Simulation summary

compound  space group  method  remark  result
tetragonal Ag3Hg2In3Te8  P-4, No. 81  Boltzmann equation in r²SCAN  -  lattice thermal conductivity anisotropy κ_max/κ_min at 300 K (r2SCAN) 1.18; lowest directional κL at 300 K (r2SCAN) 0.76 W/(m·K); r2SCAN average phonon linewidth-to-frequency ratio at 300 K 5.6 %; average lattice thermal conductivity at 300 K from the Boltzmann transport equation with r2SCAN 0.85 W/(m·K)
Na2ZnRhO4  P2/m  Boltzmann equation in r²SCAN  without scattering by electrons or spins  lattice thermal conductivity anisotropy κ_max/κ_min at 300 K (r2SCAN) 2.2; lowest directional κL at 300 K (r2SCAN) 4.38 W/(m·K); average lattice thermal conductivity at 300 K from the Boltzmann transport equation with r2SCAN 6.57 W/(m·K)
trigonal BiMn2O6  P-31m, No. 162  Boltzmann equation in r²SCAN  without scattering by electrons or spins; metallic, and in good metals electrons carry most of the heat; the lattice part leaves out scattering by electrons, so may be too high  lattice thermal conductivity anisotropy κ_max/κ_min at 300 K (r2SCAN) 1.54; lowest directional κL at 300 K (r2SCAN) 6.46 W/(m·K); average lattice thermal conductivity at 300 K from the Boltzmann transport equation with r2SCAN 8.78 W/(m·K)
Sr3Cr2S6  R-3c  Boltzmann equation in r²SCAN  without scattering by spins  lattice thermal conductivity anisotropy κ_max/κ_min at 300 K (r2SCAN) 1.62; lowest directional κL at 300 K (r2SCAN) 1.82 W/(m·K); average lattice thermal conductivity at 300 K from the Boltzmann transport equation with r2SCAN 2.20 W/(m·K)
monoclinic ZrVO4  P2/c, No. 13  Boltzmann equation in r²SCAN  without scattering by spins  lattice thermal conductivity anisotropy κ_max/κ_min at 300 K (r2SCAN) 1.71; lowest directional κL at 300 K (r2SCAN) 6.31 W/(m·K); average lattice thermal conductivity at 300 K from the Boltzmann transport equation with r2SCAN 8.77 W/(m·K)
tetragonal Be2PbGeSb4  I-4, No. 82  Boltzmann equation in r²SCAN  without scattering by electrons; metallic, and in good metals electrons carry most of the heat; the lattice part leaves out scattering by electrons, so may be too high  lattice thermal conductivity anisotropy κ_max/κ_min at 300 K (r2SCAN) 1.32; lowest directional κL at 300 K (r2SCAN) 10.94 W/(m·K); average lattice thermal conductivity at 300 K from the Boltzmann transport equation with r2SCAN 13.26 W/(m·K)
trigonal ZrTi3In2N2  P3m1, No. 156  Boltzmann equation in r²SCAN  without scattering by electrons; metallic, and in good metals electrons carry most of the heat; the lattice part leaves out scattering by electrons, so may be too high  lattice thermal conductivity anisotropy κ_max/κ_min at 300 K (r2SCAN) 3.29; lowest directional κL at 300 K (r2SCAN) 6.20 W/(m·K); average lattice thermal conductivity at 300 K from the Boltzmann transport equation with r2SCAN 15.68 W/(m·K)
rhombohedral Gd3YO6  R-3, No. 148  Boltzmann equation in r²SCAN  without scattering by spins  lattice thermal conductivity anisotropy κ_max/κ_min at 300 K (r2SCAN) 1.1; lowest directional κL at 300 K (r2SCAN) 9.54 W/(m·K); average lattice thermal conductivity at 300 K from the Boltzmann transport equation with r2SCAN 10.16 W/(m·K)
Sc2IrO6  P42/mnm  Boltzmann equation in r²SCAN  without scattering by spins  lattice thermal conductivity anisotropy κ_max/κ_min at 300 K (r2SCAN) 1.06; lowest directional κL at 300 K (r2SCAN) 13.27 W/(m·K); average lattice thermal conductivity at 300 K from the Boltzmann transport equation with r2SCAN 13.55 W/(m·K)